DFT results

monoclinic Zn₂CdMgO₄ [Pm, No. 6], 2/2 SL by GGA-PBEsol => average bond length from Cd to its 4 closest atoms 2.175 Å, average bond length from Mg to its 4 closest atoms 1.999 Å